Simulation summary

1. Hg1 Mg3 Te4 in P-43m: derived from HSE06, and from the study of doping limits (r2SCAN+rVV10, against HSE06's band edges) energy difference between the n-type and p-type doping limits 0.84 eV
2. sulvanite Cu$_{3}$NbSe$_{4}$ in P-43m: derived from HSE06, and from the study of doping limits (r2SCAN+rVV10, against HSE06's band edges) energy difference between the n-type and p-type doping limits 2.02 eV
3. chalcopyrite LiInTe$_{2}$ in I-42d: derived from HSE06, and from the study of doping limits (r2SCAN+rVV10, against HSE06's band edges) energy difference between the n-type and p-type doping limits 1.48 eV
4. chalcopyrite MgSnAs2 in I-42d: derived from HSE06, and from the study of doping limits (r2SCAN+rVV10, against HSE06's band edges) energy difference between the n-type and p-type doping limits 1.17 eV
5. Br4 Cs2 Pd1 in P4/mmm: derived from HSE06, and from the study of doping limits (r2SCAN+rVV10, against HSE06's band edges) energy difference between the n-type and p-type doping limits 1.05 eV
6. Na2 S3 Sn1 in C2/m: derived from HSE06, and from the study of doping limits (r2SCAN+rVV10, against HSE06's band edges) energy difference between the n-type and p-type doping limits 2.01 eV
7. Br1 Ga1 Se3 Zn2 in P1: derived from HSE06, and from the study of doping limits (r2SCAN+rVV10, against HSE06's band edges) energy difference between the n-type and p-type doping limits 1.01 eV